Calculated properties

r2SCAN on HSE06 geometries predicts that the F_O-F_O associate in HfO2 (hafnium(IV) oxide) [Pca21] (charge +1, spin 1/2, on the O site with 3 Hf at a mean 2.10 Å and the O site with 3 Hf at a mean 2.10 Å, about C1 symmetry, nucleus: Hf with 7 O at 2.07 to 2.25 Å, 3.18 Å from the atom with the most spin) (remark: hardly checked against measurements for such a metal; this charge is never the stable one; the electron may be partly the host's own; the orbital term is left out, and may be large; the isotropic part lacks core polarization) has a Hf-177 isotropic HFCC of -13.1 MHz and a ¹⁷⁷Hf anisotropic hyperfine parameter b (A∥ = a + 2b) of 7.12 MHz.